First-principles data

Q: What does DFT-PBEsol give for N substituting for C in Ge6Si3C (space group I-4m2) (1 in 5)?
A: The substitution energy is -0.76 eV.